* third saddle point along the aqueous acidic hydrolysis path of the Si-O bond of Si(OSiH$_3$)(OH)$_2$-OSiH$_3$ (cluster model for SiO$_2$) with H$_3$O⁺, 6 further explicit waters, etchant at 1 mol/L, associative path; at this point: Si-O breaks and H transfer: B3LYP-D4/C-PCM distance between the central Si and the leaving O 1.992 Å, magnitude of the imaginary wavenumber 523 1/cm
* first intermediate in the aqueous cleavage of the Si-O bond of SiF3-OZr(OH)3 (a cluster model of a silicate of Zr) by HF2⁻, 3 further explicit waters, etchant at 1 mol/L, associative path; at this point: adduct: B3LYP-D4/C-PCM distance between the central Si and the leaving O 1.626 Å